Simulation summary

Q: What does transition-state theory on r2SCAN+rVV10 give for the reaction MoO2(acac)2 → C10H13MoO6* + H* (by C-H scission, on the surface's metal atoms; MoO2(acac)2 = bis(acetylacetonato)dioxomolybdenum) at a full inhibitor layer of aniline (bound by aniline → C6H6N* + ½ H2; 4.5 per nm²), less one molecule per cell, on clean (100) surface of TiN (1.78 nm² periodic slab, gas held at 10 Pa) (remark: not checked against measurements; from a constrained structure, not a true saddle; its electronic state is in doubt; other bonds change too; with estimated vibrations)?
A: The log10 of the prefactor of the reaction from the adsorbed state in s⁻¹ (250 °C) is 9.0 and the log10 of the rate constant of the reaction from the adsorbed state in s⁻¹ (250 °C) is 0.9.

Q: What does r2SCAN+rVV10 give for the reaction Ru(tmm)(CO)3 → Ru(tmm)(CO)2* + CO (Ru(tmm)(CO)3 = tricarbonyl(trimethylenemethane)ruthenium) at a full inhibitor layer of butanethiol (bound by BuSH + F* → C4H9S* + HF; 4.2 per nm²), less one molecule per cell, on a-HfO2 surface covered with fluorine at 6.7 atoms/nm² (1.19 nm² of surface per supercell) (remark: one patch of a glass that a learned potential made; the slab has a lower form)?
A: The reacting Ru-F distance at the transition state is 2.67 Å and the reacting Ru-C distance at the transition state is 2.84 Å.

Task: estimate the transition-state theory on r2SCAN+rVV10 result for the reaction WF6 → WF5* + F* at a full inhibitor layer of acetic acid (bound by AcOH → C2H3O2* + ½ H2; 7.4 per nm²), less one molecule per cell, on bare W(110) (1.48 nm² cell, gas at 10 Pa) (remark: not checked against measurements; from a constrained structure, not a true saddle; the adsorbed precursor is ionized, so this holds only at about one per cell; the inhibitors move aside, over an unknown barrier; with estimated vibrations).
Answer: Arrhenius activation energy of the reaction from the adsorbed state (400 °C) 2.04 eV, log10 of the prefactor of the reaction from the adsorbed state in s⁻¹ (400 °C) 11.0, log10 of the rate constant of the reaction from the adsorbed state in s⁻¹ (400 °C) -4.2 and log10 of the forward rate per site in s⁻¹, ignoring the reverse reaction (400 °C) -8.3

Q: What does transition-state theory on optB88-vdW//r2SCAN+rVV10 give for the reaction CoCp(CO)2 → Co(C5H5)(CO)* + CO (CoCp(CO)2 = dicarbonyl(cyclopentadienyl)cobalt) at a full inhibitor layer of (dimethylamino)trimethylsilane (bound by SiMe3(NMe2) + H* → SiC3H9* + C2H7N; 2.8 per nm²), less one molecule per cell, on amorphous SiO2 with 4.1 OH per nm² (1.45 nm² cell, gas at 10 Pa) (remark: not checked against measurements; no saddle was found; one patch of a glass that a learned potential made; the products lie above the transition state; the slab has a lower form; with estimated vibrations)?
A: The log10 of the net rate per site in s⁻¹, ignoring competing reactions (150 °C) is -16.2, the log10 of the net rate per site in s⁻¹, ignoring competing reactions (250 °C) is -13.0 and the log10 of the net rate per site in s⁻¹, ignoring competing reactions (350 °C) is -10.9.

Task: estimate the transition-state theory on rev-vdW-DF2//r2SCAN+rVV10 result for MoCl5 adsorbed on a full inhibitor layer of butanethiol (bound by BuSH → C4H9S* + ½ H2; 6.5 per nm²), less one molecule per cell, on bare NiAl(110) (0.92 nm² cell) (remark: not checked against measurements; each molecule is taken to wait as the bound ion; the adsorbed precursor is ionized, so this holds only at about one per cell; the reference layer relaxed to a lower form; with estimated vibrations).
Answer: Arrhenius activation energy of molecular desorption (400 °C) 1.18 eV, log10 of the rate constant of molecular desorption in s⁻¹ (250 °C) 5.5, log10 of the rate constant of molecular desorption in s⁻¹ (400 °C) 8.0 and log10 of the rate constant of molecular desorption in s⁻¹ (550 °C) 9.6

Q: What does transition-state theory on optB88-vdW//r2SCAN+rVV10 give for dicarbonyl(cyclopentadienyl)(ethyl)ruthenium adsorbed on a full inhibitor layer of aniline (bound by aniline → C6H6N* + ½ H2; 5.4 per nm²) on bare Cu(111) (1.48 nm² cell) (remark: not checked against measurements; with estimated vibrations)?
A: The log10 of the rate constant of molecular desorption in s⁻¹ (150 °C) is 11.8 and the log10 of the rate constant of molecular desorption in s⁻¹ (250 °C) is 13.0.

Q: What does r2SCAN+rVV10 give for the reaction Ru(tmm)(CO)3 → C7H5O3Ru* + H* (by C-H scission; Ru(tmm)(CO)3 = tricarbonyl(trimethylenemethane)ruthenium) at a full inhibitor layer of CF3C2H4SH (bound by CF3C2H4SH → C3H4SF3* + ½ H2; 5.7 per nm²) on bare Ru(0001) (1.57 nm² cell) (remark: not checked against measurements; a surface atom is drawn up, over an unknown barrier; from a constrained structure, not a true saddle)?
A: The transition-state energy (relative to the separated reactants) is 7.04 eV, the activation barrier (from the adsorbed state) is 7.35 eV and the shift of the transition-state energy by the inhibitor (inhibited less uninhibited surface, each at its best site) is 10.67 eV.

Task: estimate the r2SCAN+rVV10 result for the reaction Ru(tmm)(CO)3 → C7H5O3Ru* + H* (by C-H scission; Ru(tmm)(CO)3 = tricarbonyl(trimethylenemethane)ruthenium) at a full inhibitor layer of aniline (bound by aniline → C6H6N* + ½ H2; 3.0 per nm²), less one molecule per cell, on Rh(111) (clean surface) (0.99 nm² of surface per supercell) (remark: r2SCAN+rVV10's magnetism here may be an artefact).
Answer: reacting C-H distance at the transition state 1.58 Å, reacting H-Rh distance at the transition state 1.60 Å and reacting C-Rh distance at the transition state 2.03 Å